Calculated properties

formula	system	theory	remark	result
a-InGaZnO (In:Ga:Zn = 3:2:1) with one O atom replaced by N	at an O site originally bonded to Ga at 1.88 Å, Zn at 2.15 Å, In at 2.17 Å, Ga at 2.25 Å	r2SCAN	a learned potential made the glass; not checked against measurements, and a related check on crystals missed; a single hole may be bound too weakly; one site in one model	E_CBM - E(+1/0) 1.22 eV; E_CBM - E(0/-1) 0.88 eV; E(+1/0) - E_VBM 0.14 eV; E(0/-1) - E_VBM 0.49 eV
oxygen interstitial (O_i) in a-In-Ga-Zn-O with In:Ga:Zn = 3:1:1	at a site where it rests at charge 0 as a peroxide ion, with O bonded to Ga at 1.95 Å, Zn at 2.14 Å, In at 2.30 Å, and O bonded to Zn at 2.09 Å, In at 2.26 Å, In at 2.43 Å	HSE06 (relaxed in HSE06)	a learned potential made the glass; not checked against measurements, and a related check on crystals missed; one site in one model; includes a lasting rearrangement of the glass	E_CBM - E(0/-1) 0.41 eV; E_CBM - E(-1/-2) 1.25 eV; E(0/-2) - E_VBM 1.50 eV; E(0/-1) - E_VBM 1.92 eV; E(-1/-2) - E_VBM 1.08 eV
nitrogen incorporated in place of oxygen in a low-density amorphous InGaZnO₄ network (mass density 4.75 g/cm³)	original O-site coordination: 1 Ga + 3 Zn at 1.86, 1.96, 2.00 and 2.07 Å, respectively	DD-PBE0	a learned potential made the glass; not checked against measurements, and a related check on crystals missed; a single hole may be bound too weakly; one site in one model	E_CBM - E(+1/0) 2.09 eV; E_CBM - E(0/-1) 1.76 eV; E(+1/0) - E_VBM 1.69 eV; E(0/-1) - E_VBM 2.02 eV
oxygen interstitial (O_i) in a-In-Ga-Zn-O with In:Ga:Zn = 2:3:1	site mean	HSE06	a learned potential made the glass; not checked against measurements, and a related check on crystals missed; the RPA puts such levels lower in energy	E_CBM - E(0/-2) 1.11 eV
a-InGaZnO (In:Ga:Zn = 1:1:2) with one O atom replaced by N	host O site with In/Zn/Zn/In neighbours originally at 2.04/2.07/2.10/2.17 Å	HISS	a learned potential made the glass; not checked against measurements, and a related check on crystals missed; a single hole may be bound too weakly; one site in one model	E_CBM - E(+1/0) 1.31 eV; E_CBM - E(0/-1) 1.35 eV; E(+1/0) - E_VBM 2.11 eV; E(0/-1) - E_VBM 2.07 eV
F on O's site in amorphous In-Ga-Zn oxide (In:Ga:Zn = 4:1:1)	at an O site originally bonded to Zn at 1.96 Å, In at 2.09 Å, In at 2.14 Å, In at 2.20 Å	DD-PBE0	a learned potential made the glass; not checked against measurements; one site in one model	E_CBM - E(+1/-1) -1.14 eV
a-InGaZnO (In:Ga:Zn = 2:1:1) with one O atom replaced by N	in place of an O atom that was bonded to two Zn (1.99, 2.02 Å) and two In (2.15, 2.17 Å)	r2SCAN	a learned potential made the glass; not checked against measurements, and a related check on crystals missed; a single hole may be bound too weakly; one site in one model	E_CBM - E(0/-1) 0.55 eV; E(0/-1) - E_VBM 0.71 eV
interstitial H in amorphous In-Zn oxide (In:Zn = 5:1)	174-atom sample no. 4	r2SCAN	a learned potential made the glass; not checked against measurements; the RPA puts such levels lower in energy; the trap may ionise in a larger cell	(+1/-1) charge transition level below the conduction band minimum, between the most stable site of each charge state -0.91 eV
interstitial H in amorphous In-Zn oxide (In:Zn = 1:3)	153-atom sample no. 3	HSE06	a learned potential made the glass; not checked against measurements; the RPA puts such levels lower in energy	(+1/-1) transition level below the conduction band minimum (most stable site for each charge state, hydride only for charge -1) -1.30 eV; (+1/-1) charge transition level below the conduction band minimum, between the most stable site of each charge state -1.20 eV
missing oxygen atom in amorphous In-Ga oxide with an In-to-Ga atomic ratio of 3:1	180-atom supercell, sample 3	HSE06 (relaxed in HSE06)	a learned potential made the glass; not checked against measurements; the RPA puts such levels lower in energy	(+2/0) charge transition level below the conduction band minimum, between the most stable site of each charge state -0.37 eV
self-trapped holes (a peroxide at charge +2) in amorphous In-Ga oxide (In:Ga = 2:1)	on atoms within a few Å of an O site at the top of the valence band, originally bonded to Ga at 1.94 Å, In at 2.14 Å, In at 2.14 Å	HSE06 (relaxed in HSE06)	a learned potential made the glass; not checked against measurements, and a related check on crystals missed; one site in one model	E_CBM - E(+2/0) 1.28 eV; E_CBM - E(+2/+1) 0.85 eV; E_CBM - E(+1/0) 1.70 eV; E(+2/0) - E_VBM 1.27 eV; E(+2/+1) - E_VBM 1.70 eV; E(+1/0) - E_VBM 0.85 eV
substitutional N on the O site in amorphous Ga-Zn-O (Ga:Zn = 2:1)	in place of an O atom that was bonded to two Ga (1.85, 2.03 Å) and two Zn (2.12, 2.15 Å)	HSE06	a learned potential made the glass; not checked against measurements, and a related check on crystals missed; a single hole may be bound too weakly; one site in one model	E_CBM - E(0/-1) 1.48 eV; E(0/-1) - E_VBM 1.35 eV